ωB97M-V//ωB97X-D3(BJ) predicts that the gas-phase dissociation SiF2(SMe)⁺ → SiF(SMe)⁺ + F (remark: not checked against measurements) has a 0 K dissociation energy of 6.08 eV.
r²SCAN+rVV10 gives Ti(OMe)4 adsorbed on α-cristobalite SiO2(101) with 4.9 single silanols per nm² (coverage 0.61 per nm², intact) a total Bader charge summed over the adsorbate atoms, net of nuclear charge of 0.08 e and a vacuum level shift ΔE_vac due to adsorption of -0.76 eV.
PBE0-D3(BJ) on r²SCAN+rVV10 geometries predicts that the reaction Si-N + H2 → Si-H + H-N of one molecule with one Si-N bond in amorphous Si2N2O (at one 1.69 Å bond picked as typical, with the attacked Si bonded to 1 O and 3 N, and the leaving N to 3 Si at angles of 90° and 156° to the bond) (remark: barely checked against measurements; a learned potential made the glass; probably about 0.2 eV too low, to judge by coupled cluster on molecules; the attacked bond doesn't fully break) has a relative TS energy ΔETS (w.r.t. the gas-phase reactant and guest-free glass) of 2.74 eV and a barrier to reaction from the molecule's energetically most favourable state beside the bond of 2.51 eV.
HSE06-D3//r²SCAN+rVV10 predicts that NO on the fully Si–H terminated 4H-SiC(0001) surface (coverage 1.02 per nm², intact) (remark: not checked against measurements; at best metastable, as a reacted form is lower in r2SCAN+rVV10) has a binding energy to the surface (negative if bound) of -0.10 eV.
LAK on r²SCAN geometries predicts that a Zn atom (bonded to 5 O; 3.93 Å from the defect) at interstitial H (charge -1; as a hydroxyl; nearest metals In at 2.3 Å, Ga at 2.5 Å, In at 2.5 Å, Ga at 2.8 Å and Zn at 3.0 Å) in InGaZnO4 (amorphous, quench rate = 3 K/ps) (remark: such values missed their lab check; a learned potential made the glass; metals trap two of the electrons, and in HSE06 such forms are almost never as stable as charge +1) has a C_Q (e²qQ/h) of ⁶⁷Zn of 24.3 MHz.
BEEF-vdW on rescaled rev-vdW-DF2 geometries predicts that F absorbed interstitially just beneath the NiSi(111) surface with Ni/Si termination (axes b < a < c, the most weakly bound atom of an adsorbed layer of 10.4 F atoms/nm² (8 per cell), with the others left on the surface, most stable site up to 2.15 Å deep) (remark: the same calculation in rev-vdW-DF2 missed its lab check on pure metals; metastable, as a structure with another adatom moved lies lower; reference state: metastable, as a structure with a displaced host atom lies lower) has a ΔE vs. F(ads) of 3.12 eV.
r²SCAN+rVV10 predicts that one Ar atom in porous low-k organosilicate glass (SiCOH) with two methyl groups per three Si atoms (simulated as Si27C18O45H54) (at one cell's bottleneck, centred 2.87 Å from the nearest atom of the undisturbed glass, closest contact Ar to H 2.98 Å, at the transition state) (remark: the glass is a bond-switching model; the top is approximate, as no saddle converged) has a harmonic vibrational frequency of the guest's highest mode with the glass atoms frozen of 30 1/cm and a 2nd largest harmonic wavenumber of the guest species with the host immobilized of 20 1/cm.
r²SCAN with semicore states gives a Ga atom (bonded to 5 O at 1.86 to 2.08 Å) in Ga2O3 with an amorphous structure (defect-free, quenched sample 4) (remark: such values missed their lab check; a learned potential made the glass) a ⁷¹Ga quadrupole coupling C_Q (eQV_zz/h) of 7.5 MHz.
r2SCAN gives Zn-Hf co-doped wurtzite AlN with 16.7% Zn and 16.7% Hf on the cation sites ((0001) film at -3% biaxial strain, one quasi-random Al32Zn8Hf8N48 cell) (remark: not checked against measurements) an ε⊥^S (static, E ⊥ c) of 9.26 and an ε33^S (static) of 11.50.
ωB97M-V//ωB97X-D3(BJ) gives gaseous HfPh(OMe)2 (name: dimethoxo(phenyl)hafnium) (remark: not checked against measurements) an adiabatic electron affinity of 0.44 eV.
DD-PBE0 + transition-state theory with r²SCAN prefactors predicts that interstitial H in amorphous In-Ga-Zn oxide (In:Ga:Zn = 2:3:1) (174-atom sample no. 4) (remark: a learned potential made the glass; the activation energy is too high, to judge by measurements) has an activation energy Ea for diffusion of the defect with charge +1 between 100 and 400 °C of 1.26 eV and a log10 of the pre-exponential factor of the diffusion coefficient in cm²/s, q = +1, from 100 to 400 °C of -2.2.
ωB97M-V//ωB97X-D3(BJ) predicts that the gas-phase dissociative ionization e⁻ + ZrCp(NMe2)3 → Zr(NMe2)3 + Cp⁺ + 2 e⁻ (remark: not checked against measurements) has a 0 K thermochemical limit for the reaction of 12.51 eV.